DFT results

PtCuAl2 in P21, #4; AM05; electronic density of states near the Fermi level (within about 0.2 eV): 0.255 states/eV per atom
NiCu2, film, in (010) orientation,, about 7 Å thick, with Au for the outermost Cu; PBE (remark: doubtful); electronic density of states near the Fermi level (within about 0.2 eV): 0.828 states/eV per atom
1T-vanadium(IV) sulfide; r²SCAN+D3(BJ); electronic density of states near the Fermi level (within about 0.2 eV): 0.729 states/eV per atom; average vF: 3.104 10⁵ m/s
ZrTiSi4 in Amm2, (010) surface, 7.2 Å film; r2SCAN; electronic density of states near the Fermi level (within about 0.2 eV): 0.639 states/eV per atom